ScZr3N [Pm-3m] by PET-OMAD-S (machine-learned potential) -> volume 18.3 Å^3/atom
B3 MgSe by r2SCAN+D3(BJ) -> volume 25.9 Å^3/atom
AsAu2Cs4P [Amm2, no. 38] by r2SCAN+D3(BJ)-ATM (remark: doubtful) -> direction-averaged optical dielectric constant 6.307, mean long-wavelength refractive index 2.511
MoTaW4 [Cmmm, no. 65] by PET-OMAD-S (machine-learned potential) -> lowest ω_opt(Γ) (< 0 if imaginary) 140.6 1/cm
As3Cs2K2Mg4Sb [I4mm, no. 107], ε_biax = -0.75% in the (001) plane by DD-r2SCANH -> theoretical band gap 2.08 eV
Sc2CH2 [P-3m1, no. 164], ε_biax = +1% in the (0001) plane by LDA (VWN) -> DOS within ~0.2 eV of E_F 0.154 states/eV per atom
BaSr3Mg2As4 [Cm], +1.5% uniaxial strain along [001], other dimensions held by DD-r2SCANH -> theoretical direct band gap 1.974 eV
PdPtSi2Zr2 [Pmn2_1, no. 31] by GGA-PBEsol -> volume 16.1 Å^3/atom